Calculated properties

Formula & Method & Remark & Minimum energy thermochemically required for the reaction at 0 K [eV] \\
\hline
gas-phase dissociative ionization e⁻ + RuMe(CO)2 → Ru(CO)2⁺ + CH3 + 2 e⁻ & ωB97M-V//ωB97X-D3(BJ) & not checked against measurements & 9.51 \\
reaction IrCl(PF3)2(g) + e⁻ → Ir(PF3)2⁻(g) + Cl(g) & PBE0-D3(BJ)//ωB97X-D3(BJ) & not checked against measurements & 1.75 \\